DFT results

TiCoPtZn (space group F-43m) by DFT-r2SCAN (remark: metallic, and in good metals electrons carry most of the heat) -> electronic contribution to the thermal conductivity (WF law, PBEsol, 300 K) 19 W/(m K), bulk-to-shear modulus ratio 2.49, longitudinal wave velocity 5.05 km/s, shear wave velocity 2.58 km/s, average sound velocity 2.89 km/s, T_D 359 K, amorphous limit of the lattice thermal conductivity 0.99 W/(m K)
ScFeP (space group Pnma) by DFT-r2SCAN -> magnetic polarization J 0.54 T, spin polarization at the Fermi level -69 %
Sn4BiSb2 (space group R-3m) by r2SCAN+rVV10 -> bandwidth of hyperbolic dispersion 0.00 eV, ⟨ε_2^inter⟩ (800–2500 nm) 113
K2CaZnP2 (space group Ibam) by r2SCAN+rVV10 -> electron effective mass m* 0.37 mₑ
SrCaSb2As2 (space group Pm) by DFT-HSE06 -> computed energy band gap 0.00 eV
FrLiF2 (space group C2/c) by DFT-r2SCAN -> formation enthalpy -2.97 eV per atom
Cu2MnGeS4 (space group Pmn2_1) by DFT-r2SCAN -> electron effective mass m_n* (density of states) 0.66 mₑ, 300 K effective density of conduction-band states N_C 1.3e+19 cm^-3, separation between the lowest conduction band and the next one of the same spin 0.24 eV, valence-band hole effective mass 1.6 mₑ, density of states effective mass of holes 1.8 mₑ, VB effective density of states at 300 K 5.8e+19 cm^-3
BaAgAmSe3 (space group Cmcm) by DFT-HSE06 -> computed direct gap E_g^dir 1.09 eV
AgSO3 (silver dithionate) (space group P2_1/c) by DFT-r2SCAN -> stiffness coefficient c11 31.8 GPa, stiffness coefficient c12 16.1 GPa, stiffness coefficient c13 15.0 GPa, stiffness coefficient c22 21.8 GPa, stiffness coefficient c23 9.8 GPa, stiffness coefficient c33 19.2 GPa
Sr6CuRu2O12 (space group C2/m) by DFT-r2SCAN -> stiffness coefficient c11 196 GPa, stiffness coefficient c12 82.6 GPa, stiffness coefficient c13 80.2 GPa, stiffness coefficient c22 195 GPa, stiffness coefficient c23 82.3 GPa, stiffness coefficient c33 243 GPa
GeO2 (germanium dioxide) (space group Cc) by DFT-r2SCAN (remark: elastically unstable) -> stiffness coefficient c46 -8.8 GPa
Sr2TeS (space group R-3m) by r2SCAN+rVV10 shifted to the HSE06 gap -> long-wavelength index of refraction 2.23, ion-clamped dielectric constant 4.99, real refractive index (589 nm) 2.37, double refraction at long wavelengths 0.009, Δn at 589 nm 0.001, threshold energy for direct absorption of 1 per micrometer 3.10 eV
TiNbMnRu (space group P4mm) by DFT-r2SCAN -> real part of the dielectric constant at a wavelength of 633 nm 19, imaginary part of the dielectric function at 633 nm 36
Fe13Si3 (space group Amm2) by DFT-r2SCAN -> average Bader volume of Fe 11.2 Å3, average Bader volume of Si 13.2 Å3
BaPdSn2 (space group Cmcm) by DFT-r2SCAN -> mean Bader charge on barium atoms 1.26 e, mean Bader charge on palladium atoms -0.89 e, mean Bader charge on tin atoms -0.19 e
SrCaPtZn (space group Amm2) by DFT-r2SCAN -> (ρλ)_max (worst transport axis) 25.4 ×10⁻¹⁶ Ω m²
Na2CeNpTe4 (space group P2/m) by r2SCAN+rVV10 shifted to the HSE06 gap -> long-wavelength index of refraction 2.60, ion-clamped dielectric constant 6.78, real refractive index (589 nm) 3.20, double refraction at long wavelengths 0.261, Δn at 589 nm 0.878, threshold energy for direct absorption of 1 per micrometer 1.65 eV
CsAcNb2O7 (space group P4/mmm) by DFT-r2SCAN -> volume 16.0 A^3/atom
AuSnTe (space group Pca2_1) by r2SCAN+rVV10 -> gold 5d density of states at the Fermi energy per eV per gold atom 0.20, tin 5s density of states at the Fermi energy per eV per tin atom 0.17, tin 5p density of states at the Fermi energy per eV per tin atom 0.32, tellurium 5s density of states at the Fermi energy per eV per tellurium atom 0.028, tellurium 5p density of states at the Fermi energy per eV per tellurium atom 0.58
Ag2CoBr4 (space group I-42m) by DFT-HSE06 -> max abs(m) in Co atomic spheres 2.61 μ_B
Mn2TeS6 (space group C2/m) by DFT-HSE06 -> computed direct gap E_g^dir 0.58 eV
Eu2HoTaO6 (space group P21/c) by r2SCAN shifted to the HSE06 gap (remark: 4f levels left out) -> computed absorption onset energy minus bandgap 0.05 eV, threshold energy for direct absorption of 10 per micrometer 2.28 eV, coefficient of direct absorption for 589 nm light 0.00 per μm, photovoltaic efficiency limit of a 0.5 μm film from direct optical transitions 18.5 %
BaTiRhP2 (space group I-4m2) by DFT-r2SCAN -> ratio of absorption cross-section to particle volume for a small sphere suspended in water at wavelengths of 400 to 700 nm 14 μm²/μm³, ratio of absorption cross-section to particle volume for a small sphere suspended in water at wavelengths of 700 to 1350 nm 7.4 μm²/μm³
Sc5HfIn6 (space group Immm) by DFT-r2SCAN -> net magnetization 0.00 μB per atom